Simulation summary

## bare Ir(111), surface Ir atom (bonded to 9 Ir, and to 2 C of the adsorbate; 0.1 Å above the adsorbate-free surface's top heavy atom) beside intact adsorbed C2H2, coverage 0.98 per nm²
r2SCAN on r2SCAN+rVV10 geometries results
ground-state Bader charge of Ir: 0.06 e
Bader charge on Ir in the core-hole state, including the charge of the hole: -0.09 e